Calculated properties

ordered In₀.₈₇₅Ga₀.₁₂₅Se (Cm, no. 8), atomically thin sheet, 2 layers thick
functional: rVV10
remark: doubtful
IP: 5.67 eV

ScBiO₄(001) surface (P2/c, no. 13), 8.0 Å slab
functional: HSE
IP: 7.95 eV

ZrTi₃S₄Se₄, atomically thin sheet
functional: HSE03
IP: 5.46 eV

ordered Hg₀.₇₅Zn₀.₂₅S, slab cut parallel to the (010) plane, about 8 Å thick, orientation given in the ordered crystal's axes, with selenium in place of the outermost sulfur
functional: HSE
IP: 5.99 eV

corundum-type Ti₂O₃(11-20) surface (R-3c, no. 167), 7.6 Å slab
functional: r2SCAN+D3(BJ)
IP: 3.92 eV

ordered CdS₀.₂Se₀.₈(100) surface (Immm, no. 71), 7.9 Å slab
functional: GGA-PBEsol
IP: 5.06 eV

Rb₂UO₄(100) surface (I4/mmm, no. 139), 10.8 Å slab
functional: HSE
IP: 4.21 eV

Tl₅BiSe₄(010) surface (C2/m, no. 12), 6.4 Å slab
functional: HSE
IP: 4.33 eV

Sn₃Ge₄(001) surface (C2/m, no. 12), 12.8 Å film with H-terminated surfaces
functional: HSE
IP: 4.68 eV

W3MoS4Te4, sheet
functional: HSE
IP: 5.40 eV

Bi₃InSe₆(100) surface (Cmc2₁, no. 36), 11.5 Å slab
functional: GGA-PBEsol
IP: 5.03 eV

CdZn₄SSe₄(100) surface (I-4m2, no. 119), 4.0 Å slab
functional: DFT-LDA
IP: 5.73 eV

BiAlTe₃(010) surface (P2₁/m, no. 11), 4.1 Å slab
functional: HSE
IP: 5.93 eV

LaCuO3 (Ama2), (010) surface, 12.7 Å film
functional: HSE
IP: 5.66 eV

Te₂As₂S (R-3m, no. 166), atomically thin sheet, 2 layers thick
functional: vdW-DF-cx
IP: 4.90 eV

Sr2Zr3O8 (C2/m), (110) surface, 11.2 Å film
functional: GGA-PBEsol
IP: 5.63 eV